{"compound": "H/Si(110) surface, H-covered everywhere but the reaction site", "system": "reaction GeH3C4H9(g) → GeH2C4H9* + H* (dissociative adsorption) at two bonded surface atoms (bare Si and bare Si), lateral cell area of 1.25 nm²", "method": "r2SCAN+rVV10", "Ge-Si distance at the transition state (a bond that the reaction forms) [Å]": 3.01, "H-Si distance at the transition state (a bond that the reaction forms) [Å]": 1.82, "Ge-H distance at the transition state (a bond that the reaction breaks) [Å]": 1.81, "lower bound on the transition state's imaginary frequency [cm-1]": 622}